diffusion of the Si vacancy along the coincidence interface of Si-terminated CoSi2(111) with Si-terminated 3C-SiC(111) (matched at 9:13 surface cells, rotated by 13.9°, SiC strained by 1.5% and 1.5%) was studied in PBEsol (remark: the same calculation in r2SCAN missed its lab check; an idealized interface), where its migration barrier in the easiest direction minus the bulk's, plus the segregation energy equals -0.98 eV.